According to GAM, fluorite-type CrO2 has a maximum local spin moment of 2.698 Bohr magnetons.
According to PBEsol+SOC, MnTe (Cmc21) has a maximum local spin moment of 4.026 Bohr magnetons and a max. abs. orbital moment on a single atom of 0.036 Bohr magnetons. In the lab, MnTe (NiAs type, P63/mmc) shows an ordered moment of 5 μB (for Mn).
According to HSE06, Cu2FeCa3O6 (C2/m) has a maximum local spin moment of 2.734 Bohr magnetons and an excess enthalpy over a mechanical mixture of P4/mmm CaCuO2 and P4/mmm CaFeO2 of -34.31 meV/atom.
According to HSE06, SrMoF6 (C2/m) (-0.75% biaxial strain in the (100) plane) has a maximum local spin moment of 1.264 Bohr magnetons.